Ru3HgC (space group Pm-3m) (-2% uniaxial strain along [110]) was studied in DFT-PBE (remark: doubtful), where its net magnetic moment equals 0.14 μB/atom.